compound & system & theory & remark & formation energy with Fermi level at valence band top (charge 0) [eV] & formation energy with Fermi level at valence band top (charge -2) [eV] & formation energy with Fermi level in mid gap [eV] \\
\hline
m-hafnium dioxide & magnesium incorporated on the hafnium sublattice (Mg$_{Hf}$), under the most favourable growth conditions for the dopant, Δμ_Mg = -4.85 eV and Δμ_Hf = -9.21 eV relative to the elemental phases & r²SCAN with HSE06 band edges & not checked against measurements & 3.41 & 5.66 & -0.02 \\